{"formula": "Sc2IrAg", "sg": "P4/mmm", "case": "Co substituting for Ir, 1 in 8", "xc": "hybrid DFT (HSE06)", "substitution energy [eV]": 2.43}
{"formula": "TiCoNi2Al4", "sg": "P4/mmm", "case": "Nb dopant on a Ti site, 1 in every 4 substituted", "xc": "DFT-PBEsol", "substitution energy [eV]": 0.44}
{"formula": "Ge5Si", "sg": "R32", "case": "C substituting for Si, 1 in 8", "xc": "DFT-PBEsol", "substitution energy [eV]": 1.88}
{"formula": "B-Nb2O5", "sg": "C2/c", "case": "Ge substituting for Nb, 1 in 8", "xc": "DFT (r2SCAN)", "substitution energy [eV]": 6.55}